DFT results

* gas-phase ligand-exchange reaction MoO2Cl2 + SiH(CH3)3 → MoH(O)2Cl + SiCl(CH3)3: ωB97M-V//ωB97X-D3(BJ) Eckart tunneling factor at the highest transition state (100 °C) 1, Eckart tunneling factor at the highest transition state (200 °C) 1, Eckart tunneling factor at the highest transition state (300 °C) 1, Eckart tunneling factor at the highest transition state (400 °C) 1
* ZnGaInO4 [P2/m], Va_Ga-Va_O, cation-ordered cell, O site with 2 Ga + 2 Zn neighbours and average bond length 1.99 Å, M = 2 μB at charge +1, M = 1 μB at charge 0: r2SCAN meta-GGA (remark: one charge is never the lowest (negative U)) mass-weighted displacement ΔQ between the charge states (+1/0) 1.13 amu^½ Å, largest displacement of an atom between the charge states (+1/0) 0.06 Å
* surface dissociation step Al(CH3)ClI* + * → Al(CH3)I* + Cl* on Al/Sc-terminated Al3Sc(111): harmonic transition-state theory on optB88-vdW//rev-vdW-DF2 (remark: the same calculation in rev-vdW-DF2 missed its lab check on barriers) log10 of the forward rate constant in s⁻¹ (200 °C) 9.3, log10 of the forward rate constant in s⁻¹ (300 °C) 9.9, log10 of the forward rate constant in s⁻¹ (400 °C) 10.3, log10 of the backward rate constant in s⁻¹ (300 °C, per site at unit coverages) 9.9, log10 of the reaction probability per collision from the gas (300 °C) 0.0
* the gas-phase reaction Ti(N(CH3)2)4 → Ti(CH3NCH2)(N(CH3)2)2 + HN(CH3)2: PBE0-D3(BJ) (remark: not checked against measurements) reaction enthalpy at 298 K 203.8 kJ/mol, reaction entropy at 298 K and 1 bar 173 J/(mol K)
* Cu [Fm-3m], cleavage through a sheet of As on Cu sites in the (111) plane, 4.52 As per nm² or 1 per 4 primitive cells of the plane, neutral cell, cut between atomic planes 2.06 Å apart: PBEsol on rescaled r2SCAN geometries (remark: not checked against measurements) relaxed work of separation (both faces together) 2.45 J/m²
* CH3OH(a) → CH3(a) + OH(a), θ-CuAl2(001), Al termination: harmonic transition-state theory on optB88-vdW//rev-vdW-DF2 (remark: the same calculation in rev-vdW-DF2 missed its lab check on barriers) log10 of the forward rate constant in s⁻¹ (200 °C) 4.5, log10 of the forward rate constant in s⁻¹ (300 °C) 6.3, log10 of the forward rate constant in s⁻¹ (400 °C) 7.6, log10 of the backward rate constant in s⁻¹ (300 °C, per site at unit coverages) -10.5, log10 of the reaction probability per collision from the gas (300 °C) -3.1
* gaseous ZnMe(SMe), name: (methanethiolato)(methyl)zinc: ωB97M-V without VV10//ωB97X-D3(BJ) (remark: not checked against measurements) mean static electronic polarizability 11.1 Å³
* clean Si(001)-2×1, strained by +1.5% in its plane, reaction SiH2Cl2(g) → SiHCl2* + H* (dissociative adsorption) at the two atoms of one dimer (bare Si and bare Si), 2.44 nm² cell: transition-state theory on RPBE//r2SCAN+rVV10 (remark: r2SCAN+rVV10 missed its lab check on barriers) log10 of the rate of crossing the barrier in s⁻¹ (from the gas at 1 Torr, per free site, 400 °C) -1.6, log10 of the rate of crossing the barrier in s⁻¹ (from the gas at 1 Torr, per free site, 600 °C) -0.9, log10 of the rate of crossing the barrier in s⁻¹ (from the gas at 1 Torr, per free site, 800 °C) -0.4, log10 of the rate of crossing the barrier in s⁻¹ (from the gas at 1 Torr, per free site, 1000 °C) 0.0
* alpha-quartz SiO2, Be diffusing interstitially, path: the lowest for long-range travel along one line, charge +2: r2SCAN meta-GGA (remark: not checked against measurements) migration barrier 0.50 eV, migration volume (positive if pressure raises the barrier) -2.2 Å³, slope of the migration barrier with tensile biaxial strain in the (001) plane 5 meV/%, slope of the migration barrier with tensile strain under uniaxial stress along [100] (minimum over orientations) -8 meV/%, slope of the migration barrier with tensile strain under uniaxial stress along [100] (maximum over orientations) 9 meV/%
* amorphous Ga-Zn oxide (Ga:Zn = 1:2), Ga atom (neighbours O at 1.86, 1.88 and 1.94 Å; nearest metal Zn at 3.17 Å; 1.72 Å from the defect) with the most spin in its sphere at an O vacancy (charge +1; the missing O was bonded to 2 Ga and 2 Zn; nearest metals Ga at 1.7 Å, Zn at 2.4 Å, Zn at 2.7 Å, Ga at 2.9 Å and Zn at 3.3 Å): r2SCAN meta-GGA (remark: a learned potential made the glass; it may ionize in a larger cell; this form is never the stable one in HSE06) net s spin on the atom (in its PAW sphere) 0.181 electrons, net p spin on the atom (in its PAW sphere) 0.119 electrons, net d spin on the atom (in its PAW sphere) -0.003 electrons
* RuAl(110) with a terrace F coverage of 4.0 nm⁻², etch step *AlF2 + *F → AlF3(g) (the Al is an adatom, and takes F from the terrace), in-plane supercell area: 1.00 nm2: r2SCAN+rVV10 (remark: r2SCAN+rVV10's magnetism here may be an artefact) Al-F distance at the transition state (a bond that the reaction forms) 2.13 Å, Ru-F distance at the transition state (a bond that the reaction breaks, shorter of two) 2.32 Å, Ru-F distance at the transition state (a bond that the reaction breaks, longer of two) 3.11 Å, Al-F distance at the transition state (a bond that the reaction breaks) 1.90 Å, lower bound on the transition state's imaginary frequency 151 cm-1
* monoclinic HfO2, W_Hf defect, +2 charge state, excluding phonon scattering by free carriers, isotropic average: PBEsol (partly with r2SCAN force constants) + T-matrix and Boltzmann transport (remark: the same calculation in r2SCAN missed its lab check on dopants that give free carriers; the defect's scattering is probably a little low; the change in the bonds probably reaches beyond the atoms calculated; the host's anharmonic force constants fit less well than usual) lattice thermal conductivity at 300 K (1e17 defects/cm³) 13.1 W/(m K), lattice thermal conductivity at 300 K (1e18 defects/cm³) 13.1 W/(m K), lattice thermal conductivity at 300 K (1e19 defects/cm³) 13.0 W/(m K), lattice thermal conductivity at 300 K (1e20 defects/cm³) 12.2 W/(m K), lattice thermal conductivity at 300 K (1e21 defects/cm³) 8.49 W/(m K)
* otherwise hydrogen-terminated 4H-SiC(000-1) surface with steps one bilayer high, reaction SiCl2(g) → SiCl2* (addition to dangling bonds; the Si atom bridges the two sites) at two neighbouring atoms of a step's edge (bare Si and bare Si), 2.62 nm² simulation cell: RPBE//r2SCAN+rVV10 (remark: not checked against measurements; a structure isn't fully relaxed; its electronic state is in doubt) reaction energy (from the separated reactants to the product) -2.51 eV
* the gas-phase reaction Ir(iPr-amd)(CO)2 + NH3 → Ir(NH2)(CO)2 + HiPr-amd, iPr-amd: N,N'-diisopropylacetamidinato: ωB97M(2)//PBE0-D3(BJ) (remark: not checked against measurements) reaction enthalpy at 298 K 146.8 kJ/mol
* H2Se adsorbed on hydroxylated anatase TiO2(001), with 4.7 terminal OH per nm², coverage 0.78 per nm², intact: HSE06-D3//r2SCAN+rVV10 (remark: not checked against measurements; the real surface's reconstruction is left out) adsorption energy (negative if bound) -0.48 eV
* NiAl3 [Pnma], Al_i defect: r2SCAN + transition-state theory with r2SCAN vibrations (remark: this method missed its lab check on diffusion in compounds; its lowest form is Al on Ni's site plus Ni interstitial) log10 of the defect's own diffusion coefficient in cm²/s at 300 °C (along b) -6.1
* a-SiOₓ (x = 1.5, Si44O66 model), reaction Si-Si + HF → Si-F + H-Si of one molecule with one Si-Si bond, cleaving one typical 2.32 Å bond, attacked Si center with 3 O and 1 Si ligands, leaving Si with 2 O and 2 Si, angles to the bond at the leaving atom 97°, 109° and 130°: r2SCAN+rVV10 (remark: the glass is a bond-switching model; the highest of 2 saddles; leaves out any barrier to the bond's final parting; a higher saddle may lie on the way) theoretical gap of the cell at Γ (at the transition state) 2.61 eV
* Pd on Nb(100) in pseudomorphic registry: r2SCAN+rVV10 (remark: this method missed its lab check on wetting; this method wrongly makes the bulk metal magnetic) energy per atom to add monolayer 1 from the unstrained bulk metal (negative if it wets) -1.16 eV, energy per atom to add monolayer 2 from the unstrained bulk metal -0.21 eV, energy per atom to add monolayer 3 from the unstrained bulk metal 0.18 eV, change in surface energy from the first monolayer, against the bulk metal -1.72 J/m²
* H-precovered GaN(000-1), reaction H(g) + H* → H2(g) (abstraction by a radical) at a surface N atom, fractional H surface coverage 0.75, slab supercell with 1.05 nm² surface area per side: transition-state theory on HSE06-D3(BJ)//r2SCAN+rVV10 (remark: r2SCAN+rVV10 missed its lab check on barriers) log10 of the rate of crossing the barrier in s⁻¹ (from the gas at 1 Torr, per free site, 700 °C) 3.7, log10 of the rate of crossing the barrier in s⁻¹ (from the gas at 1 Torr, per free site, 900 °C) 4.0, log10 of the rate of crossing the barrier in s⁻¹ (from the gas at 1 Torr, per free site, 1100 °C) 4.3
* the aqueous cleavage of the Si-O bond of Si(CH3)(OH)2-OSiH3 (a cluster model of a low-k organosilicate) by H2SO4, 3 further explicit waters, etchant at 1 mol/L, its parts already together, associative path: ωB97M-V/C-PCM//B3LYP-D4 (remark: this method missed its lab check) Gibbs energy barrier at 25 °C (largest rise from the reactants or any minimum reached first) 70.6 kJ/mol, log10 of the Eyring rate per bond in s⁻¹ (25 °C, 1 mol/L of preassociated etchant) 0.4
* COS adsorbed on Ir(111)-(2×2)-O with 0.25 ML O in fcc hollows, coverage 0.98 per nm², reacted: split into CO (on Ir) and S (on Ir), 1 S-C bond opened: rev-vdW-DF2 (remark: not checked against measurements; other products may be lower) reactive adsorption energy from the gas (negative if exothermic) -2.95 eV
* Au2Nb [P6/mmm]: PBEsol + Boltzmann transport (remark: the same calculation in r2SCAN missed its lab check; the phonons aren't converged; the lattice has imaginary phonons at 295 K in one or more functionals) phonon-limited resistivity at 673 K (along a) 57.0 μΩ cm, phonon-limited resistivity at 673 K (along c) 20.6 μΩ cm, phonon-limited resistivity at 673 K (averaged over directions) 35.8 μΩ cm
* bare, unpassivated (001) surface of the C54 polymorph of TiSi2, surface Ti atom (bonded to 8 Si, and to F of the adsorbate; 0.1 Å above the adsorbate-free surface's top heavy atom) beside intact adsorbed SiF4, at a coverage of 0.64/nm²: r2SCAN+rVV10 (remark: the thin slab distorts; the surface is metastable, as it has a lower form; a bond of the surface opens) shortest bond length Ti-Si 2.59 Å, longest bond length Ti-Si 3.06 Å, bond length Ti-F (to the adsorbate) 2.06 Å
* gas-phase reaction Ge2H6 + NH3 → GeH2(GeH3)(NH2) + H2: transition-state theory on CCSD(T)//PBE0-D3(BJ) (remark: not checked against measurements; the barrier from the reactants' complex may be much higher) log10 of the rate per molecule in s⁻¹ under 100 Pa of the co-reactant (200 °C) -20.1, log10 of the rate per molecule in s⁻¹ under 100 Pa of the co-reactant (300 °C) -16.0, log10 of the rate per molecule in s⁻¹ under 100 Pa of the co-reactant (400 °C) -13.0
* the gas-phase ion-pair formation e⁻ + NClBr2 → NClBr⁺ + Br⁻ + e⁻: r2SCAN-D4//ωB97X-D3(BJ) (remark: not checked against measurements) thermochemical threshold energy at 0 K 7.44 eV
* theta-Al2O3, Va_Al-Va_O, energetically preferred configuration in each charge state: r2SCAN meta-GGA (remark: not checked against measurements) relaxation volume (charge 0) -3.7 Å³
* the reaction NH3* → NH2* + H* on Mo(110) precovered with 1.1 PhEt per nm², 1.75 nm² cell, PhEt: ethylbenzene: harmonic transition-state theory on rev-vdW-DF2 (remark: this method missed its lab check on clean surfaces' barriers) log10 of the forward rate constant in s⁻¹ (200 °C) 5.8, log10 of the forward rate constant in s⁻¹ (300 °C) 6.9, log10 of the forward rate constant in s⁻¹ (400 °C) 7.7, log10 of the backward rate constant in s⁻¹ (300 °C, per site at unit coverages) -0.9
* amorphous In-Ga-Zn oxide (In:Ga:Zn = 2:3:1), H atom (neighbours Ga at 1.61 Å (which has 4 O), In at 2.19 Å (5 O); nearest O at 2.49 and 2.59 Å) at an O vacancy holding one H (charge +1; as H on metal; the missing O was bonded to 1 In and 2 Ga; nearest metals Ga at 1.8 Å, In at 2.2 Å, Ga at 2.9 Å, Ga at 3.4 Å and Ga at 3.6 Å): HSE06 on r2SCAN geometries (remark: such values missed their lab check, which had only other elements; a learned potential made the glass; includes a lasting rearrangement of the glass) quadrupole coupling C_Q of ²H 0.063 MHz, field-gradient asymmetry η 0.30
* reactant complex of the gas-phase reaction Ru(C2H5)Cp(CO) + Si(OH)(NH2)3 → RuH(OSi(NH2)3)(C2H5)Cp(CO), singlet; second reactant: a molecular model of a silanol on nitride; surface modeled: silicon nitride: ωB97M-V//ωB97X-D3(BJ) (remark: not checked against measurements) enthalpy at 298 K relative to the separated reactants -57.7 kJ/mol
* isolated neutral Be–K diatomic system, lowest of the calculated electronic states: scalar-relativistic r2SCAN energy of the next electron configuration found above the lowest (1.4 Å apart) 0.32 eV, energy of the next electron configuration found above the lowest (1.5 Å apart) 0.27 eV, energy of the next electron configuration found above the lowest (1.6 Å apart) 0.15 eV, energy of the next electron configuration found above the lowest (1.8 Å apart) 0.23 eV, energy of the next electron configuration found above the lowest (2 Å apart) 0.65 eV, energy of the next electron configuration found above the lowest (2.2 Å apart) 0.43 eV
* gas-phase dissociative electron attachment e⁻ + Mo(NtBu)(OH) → Mo(NtBu) + OH⁻: r2SCAN-D4//ωB97X-D3(BJ) (remark: not checked against measurements; a ground state's spin is unsure) thermochemical threshold energy at 0 K 3.79 eV
* organosilicate glass (SiCOH) with CH2 as a quarter of its bridges (modelled as Si32C16O48H32), one Kr atom, at one cell's lowest site, centred 3.05 Å from the nearest atom of the undisturbed glass, closest contact Kr to H 3.11 Å: PBE0-D3(BJ) on r2SCAN+rVV10 geometries (remark: not checked against measurements; the glass is a bond-switching model) solution energy (from the free gas, negative if bound) -0.32 eV